DFT results

Crystal; Symmetry; System; experiment; Method; Result
ZrNiSi2; Pmn21; (100) surface, 9.6 Å film; -; DFT-PBEsol; density of states N(E) averaged over approximately EF ± 0.2 eV 0.416 states/eV per atom
Nb2Mo3; C2/m; (100) surface, 6.5 Å film; -; DFT-PBE; density of states N(E) averaged over approximately EF ± 0.2 eV 1.206 states/eV per atom
VSnSe₄ (vanadium tin selenide); C2/m; sheet, 1 monolayer; -; PBE+D3(BJ); "density of states N(E) averaged over approximately EF ± 0.2 eV 0.513 states/eV per atom; largest single-site spin moment (m_max) 1.112 μ_B"
Ga₂PSb; P3m1; -; -; DFT-PBEsol; density of states N(E) averaged over approximately EF ± 0.2 eV 0.058 states/eV per atom
orthorhombic CoTe₂; -; (010) slab, 15.7 Å thick film; -; DFT-PBEsol; density of states N(E) averaged over approximately EF ± 0.2 eV 0.569 states/eV per atom
intermetallic Cu₂Zn; C2/m; (100) slab, 11.8 Å thick film; -; DFT (LDA); density of states N(E) averaged over approximately EF ± 0.2 eV 0.307 states/eV per atom
intermetallic Nb₂W₃; Fmmm; -; -; DFT-PBE; "density of states N(E) averaged over approximately EF ± 0.2 eV 0.525 states/eV per atom; Voigt–Reuss–Hill shear modulus 102.3 GPa; VRH Young's modulus 269.5 GPa; Poisson's ratio (Hill) 0.318; vL (polycrystal) 5.122 km/s; transverse sound velocity vt of the polycrystalline aggregate 2.648 km/s"
PdNiSi; P3m1; (11-20) surface, 4.0 Å film; -; DFT (LDA); density of states N(E) averaged over approximately EF ± 0.2 eV 0.843 states/eV per atom
MoFe₂B₄ (molybdenum iron boride); Immm; -; -; DFT-PBEsol; "density of states N(E) averaged over approximately EF ± 0.2 eV 0.537 states/eV per atom; spin polarisation near the Fermi level -62.85 %; largest single-site spin moment (m_max) 0.724 μ_B"
L10 NiFe; P4/mmm; -; Fe0.5Ni0.5 (alloy, Fm-3m): ordered moment = 2.6 μB (for Fe, neutron diffraction and magnetometry); DFT-PBE; "density of states N(E) averaged over approximately EF ± 0.2 eV 0.588 states/eV per atom; average vF 4.877 10⁵ m/s; spin polarisation near the Fermi level -39.30 %; largest single-site spin moment (m_max) 2.717 μ_B"
HfNbO4; I-4m2; (100) surface, 4.0 Å film; -; DFT-PBEsol; density of states N(E) averaged over approximately EF ± 0.2 eV 0.414 states/eV per atom
Mo₂ReS₃Se₃; Cm; -; -; optB88-vdW; density of states N(E) averaged over approximately EF ± 0.2 eV 0.466 states/eV per atom